Simulation summary

thermal Ru ALD on Ru(0001) using sequential pulses of (ethylbenzene)(1,3-butadiene)Ru(0), O3 and H2, doses: 10 Pa for 2 s then 100 Pa for 10 s then 100 Pa for 10 s, with 5 s purges, PhEt: ethylbenzene by a mean-field microkinetic model on RPBE//rev-vdW-DF2 (worse than guessing on published processes) (remark: this model missed its lab check; the precursor already loosens a ligand as it lands; the model has no sink for the precursor's carbon, so any that stays limits growth; self-limited growth) => net areal density of Ru atoms added per cycle at 200 °C 0.84 atoms/nm², net areal density of Ru atoms added per cycle at 300 °C 0.57 atoms/nm²